Calculated properties

Task: estimate the r²SCAN result for orthorhombic UMoB₂ [Pnma].
Answer: maximum on-site magnetic moment 1.46 μ_B, magnetisation μ_0M 0.00 T, abs(P(E_F)) 0.0 % and min(E_non-FM) − E_FM -11.8 meV per magnetic atom

Q: What does r²SCAN give for orthorhombic LiFe₂O₃ [Immm]?
A: The maximum on-site magnetic moment is 3.59 μ_B, the magnetisation μ_0M is 0.00 T and the min(E_non-FM) − E_FM is -91 meV per magnetic atom.

Task: estimate the r²SCAN result for hexagonal PuCo₃B₂ [P6/mmm] (remark: the magnetic order is undecided).
Answer: maximum on-site magnetic moment 4.55 μ_B, magnetisation μ_0M 0.00 T, abs(P(E_F)) 0.0 % and min(E_non-FM) − E_FM -2 meV per magnetic atom

Task: estimate the r2SCAN+U result for cubic Na₂BeVF₆ [Fm-3m] (remark: the magnetic order is undecided).
Answer: maximum on-site magnetic moment 2.23 μ_B, magnetisation μ_0M 0.32 T and min(E_non-FM) − E_FM 0.0 meV per magnetic atom

Q: What does r²SCAN give for trigonal Li₇BaZn₄ [P-3m1]?
A: The maximum on-site magnetic moment is 0.17 μ_B, the magnetisation μ_0M is 0.02 T, the abs(P(E_F)) is 13 % and the min(E_non-FM) − E_FM is 46.8 meV per magnetic atom.

Q: What does r²SCAN give for GdWH8 [I4mm]?
A: The maximum on-site magnetic moment is 6.95 μ_B, the magnetisation μ_0M is 1.08 T and the min(E_non-FM) − E_FM is 4.5 meV per magnetic atom.

Q: What does r2SCAN+rVV10 give for cubic Mg₃SiN [Pm-3m]?
A: The maximum on-site magnetic moment is 0.29 μ_B, the magnetisation μ_0M is 0.09 T, the abs(P(E_F)) is 26 % and the min(E_non-FM) − E_FM is 5 meV per magnetic atom.

Q: What does r²SCAN give for HfNiRh6 [P4/mmm]?
A: The maximum on-site magnetic moment is 0.92 μ_B, the magnetisation μ_0M is 0.19 T, the abs(P(E_F)) is 35 % and the min(E_non-FM) − E_FM is 6.5 meV per magnetic atom.